formula  symmetry  system  functional  remark  result
RbCdBiBr5Cl  P1  -  LAK  doubtful: it includes the strain energy of another functional's geometry  mixing energy relative to RbCdBiBr₆ and RbCdBiCl₆ in the P312 structure -0.946 meV per atom
Cu₃Mo₂O₉  P1̄, no. 2  -  DFT-r2SCAN  doubtful  calculated largest gap near EF 0.849 eV; calculated HOMO-LUMO energy gap ΔEHL 0.849 eV
Ta₂VFe  P4/mmm, no. 123  -  PBEsol+SOC  -  average DOS within approximately ±0.2 eV of the Fermi level 0.687 states/eV per atom; max. atomic spin moment ms 0.471 Bohr magnetons; largest single-atom μ_orb (magnitude) 0.018 Bohr magnetons
Ti2NiP  P21/m  (100) surface, 9.1 Å film  MACE-MPA-0 (machine-learned potential)  -  γ_surf 2.0 J/m²
NbPtCu3Ni  R3m  -  SevenNet-0 (machine-learned potential)  -  incompressibility 184 GPa
ZrTiN₂  P4mm, no. 99  C_{N} defect (site 1 of 8), doped with 12.5% carbon  r2SCAN+D3(BJ)-ATM  -  average DOS within approximately ±0.4 eV of the Fermi level 0.393 states/eV per atom
Mn₂Fe₄Co  R3m, no. 160  (112̄0)-oriented surface, 4.9 Å thin film  DFT-PBEsol  doubtful  net magnetization 1.6 μB per atom
NiSeS  R3̄m, no. 166  -  r2SCAN+D3(BJ)  doubtful  c lattice constant 29.11 angstrom; mean interlayer spacing ⟨d⟩ 9.702 angstrom
HfSeTe  Cm, no. 8  -  r2SCAN+D3(BJ)  -  formation energy from the elements -1.3 eV per atom
Ti₂Co₃Ni  R3̄m, no. 166  Ta_{Ti} defect, 1 of 8 replaced  DFT-PBEsol  -  average DOS within approximately ±0.4 eV of the Fermi level 1.361 states/eV per atom; spin polarization near the Fermi level -12.35 %; net μ_spin per cell 4.793 Bohr magnetons; max. atomic spin moment ms 0.447 Bohr magnetons
InB4Sb5  Imm2  (100) surface, 7.5 Å film  DFT-HSE06  -  calculated lowest direct bandgap 1.007 eV
La₂Ti₂O₇  -  slab model of the (110) surface, thickness ≈ 12 Å, indices referred to the ordered cell, Se substituted for the outermost O  DFT-PBEsol  -  IP 6.2 eV
AgCN₄H₄  P1̄, no. 2  neutral V_{H} defect (site 4 of 4), 40-atom host supercell  r2SCAN+D3(BJ)-ATM  doubtful: differences from other cells or methods may come from unequal k-meshes, smearings or other settings  max. atomic spin moment ms 0.204 Bohr magnetons
U2Ni2In  P4/mbm  -  BEEF-vdW  -  average DOS within approximately ±0.4 eV of the Fermi level 2.212 states/eV per atom; max. atomic spin moment ms 1.696 Bohr magnetons
Sr5Mg  P-62m  -  DFT-HSE06  doubtful: it includes the strain energy of another functional's geometry  formation energy from the elements 0.1 eV per atom
NaSrBi  -  slab model of the (101̄0) surface, thickness ≈ 7 Å, indices referred to the ordered cell, Ba substituted for the outermost Sr  EV93  -  CBM depth below vacuum 2.1 eV
SrGeN₂  I4̄2d, no. 122  (110)-oriented surface, 6.0 Å thin film  TASK  -  IP 3.6 eV
WMo₃Se₇Te  Pm, no. 6  neutral V_{Se} defect (site 7 of 7), 24-atom host supercell  DFT-r2SCAN  -  calculated largest gap near EF 0.212 eV; calculated HOMO-LUMO energy gap ΔEHL 0.212 eV
CaSn₂Te₃  P3̄m1, no. 164  (112̄0)-oriented surface, 4.5 Å thin film  HISS  -  calculated Eg 2.5 eV
Au₄Ag₃Al  P4/mmm, no. 123  (110)-oriented surface, 10.5 Å thin film  optB88-vdW  -  electron work function 4.9 eV
VCoAs  Pnma, no. 62  (001)-oriented surface, 6.8 Å thin film  PET-OMat-S (machine-learned potential)  -  γ_surf 1.9 J/m²
Ta2WMoO11  R3m  -  HISS  doubtful  directional harmonic mean hole mass ⟨1/mh*⟩⁻¹ 1.970 m_0
FeSn₂  Fmmm, no. 69  Cd_{Sn} defect (site 2 of 2), 1 of 24 replaced  DFT-PBEsol  -  average DOS within approximately ±0.4 eV of the Fermi level 0.557 states/eV per atom; net μ_spin per cell 0.000 Bohr magnetons; max. atomic spin moment ms 1.716 Bohr magnetons
Au₆AgIn₃  P2₁/m, no. 11  (010)-oriented surface, 4.6 Å thin film  TM  -  average DOS within approximately ±0.2 eV of the Fermi level 0.344 states/eV per atom
Cd₈S₃Se₅  P3m1, no. 156  Sb_{Se} defect (site 2 of 5), 1 of 15 replaced  OFR2  doubtful: it includes the strain energy of another functional's geometry  substitution energy E_sub 2.3 eV
ErCoC  P42/mmc  -  DFT-PBEsol  -  net magnetization 1.0 μB per atom
TiRu₆Si₅  Cmmm, no. 65  -  r2SCAN+SOC  doubtful: it includes the strain energy of another functional's geometry  formation energy from the elements -0.7 eV per atom
Sr₂MgPoO₆  C2/m, no. 12  Bi_{Po} defect, 1 of 4 replaced  DFT-r2SCAN  -  substitution energy E_sub 1.3 eV
K2Cd3SnP4  Cm  (010) surface, 4.3 Å film  DFT-HSE06  -  IP 3.7 eV
Hf₂TiNbSi₈  Pm, no. 6  -  DFT-HSE06  -  average DOS within approximately ±0.4 eV of the Fermi level 0.278 states/eV per atom
Fe3Co2Pt4Ni  Pmm2  (110) surface, 4.3 Å film  HSE12s  doubtful: it includes the strain energy of another functional's geometry  γ_surf 1.6 J/m²
Na₂Cu₂CrTe₄  C2/m, no. 12  (010)-oriented surface, 5.9 Å thin film  DFT-PBEsol  -  average DOS within approximately ±0.2 eV of the Fermi level 0.244 states/eV per atom; spin polarization near the Fermi level 93.77 %; max. atomic spin moment ms 3.352 Bohr magnetons